Calculated properties

We ran r²SCAN on a neutral Pt vacancy (next to 8 Al, 5 Pt and 1 Ru) in Ru2Pt2NiAl5 (space group P4mm) (40-atom cell, from the pure elements) (remark: doubtful: it includes the strain energy of another functional's geometry) and found that its defect formation energy is 1.9 eV.
We ran PET-OMat-S (machine-learned potential) on a neutral Pt vacancy (V_Pt) in half-Heusler BiPtY (24-atom cell, chemical potentials of the pure elements) and found that its defect formation energy is 1.7 eV.
We ran r²SCAN on neutral antisite Mo on the Cr sublattice (Mo_Cr) in CrMo2N4W (space group P-3m1) (32-atom cell, chemical potentials of the pure elements) (remark: doubtful: it includes the strain energy of another functional's geometry) and found that its defect formation energy is 0.2 eV.
When a neutral Mo vacancy (V_Mo) (next to 3 S and 3 Se) in MoS2Se2W (space group P3m1) (36-atom cell, chemical potentials of the pure elements) is calculated with LDA (remark: doubtful: it includes the strain energy of another functional's geometry), the defect formation energy is 5.9 eV.
We ran SevenNet-l3i5 (machine-learned potential) on a neutral Al vacancy (V_Al) (next to 6 Al and 6 Ni) in Al5Ni2 (space group P6_3/mmc) (supercell of 28 atoms, under nickel-rich conditions) and found that its defect formation energy is -0.3 eV.
We ran PBEsol+D3(BJ) on a neutral As vacancy (V_As) (next to 1 Al and 3 Ga) in AlAs3Ga2 (space group P3m1) (24-atom cell, chemical potentials of the pure elements) (remark: doubtful: it includes the strain energy of another functional's geometry) and found that its defect formation energy is 3.5 eV.
When neutral antisite Sb on the As sublattice (Sb_As) in ordered AlSb0.75As0.25 (space group P-43m) (32-atom cell, chemical potentials of the pure elements) is calculated with GGA-PBEsol, the defect formation energy is 0.5 eV.
We ran LDA on a neutral H interstitial in SnSi5C6 (space group P3m1) (48-atom cell, from the pure elements) and found that its defect formation energy is 1.6 eV.
We ran GGA-PBE on a neutral Ti vacancy (V_Ti) (site 2 of 2) in ordered TiSi0.5Ge0.5 (space group Pmmm) (-1.2% biaxial strain in the (100) plane of the ordered structure, 32-atom supercell, referenced to the pure elements) and found that its defect formation energy is 1.7 eV.
We ran r²SCAN on a neutral Ni vacancy (V_Ni) in CrB-type BNi (supercell of 24 atoms, under boron-rich conditions) (remark: doubtful: it includes the strain energy of another functional's geometry) and found that its defect formation energy is 1.3 eV.
When a neutral Ru vacancy (V_Ru) in B2 AlRu (space group Pm-3m) (supercell of 32 atoms, under aluminum-rich conditions) is calculated with r²SCAN+SOC, the defect formation energy is 0.3 eV.
We ran vdW-DF-cx on a neutral Se self-interstitial (Se_i) in PbSe2Sn (space group R-3m) (28-atom cell, chemical potentials of the pure elements) (remark: doubtful: it includes the strain energy of another functional's geometry) and found that its defect formation energy is 2.7 eV.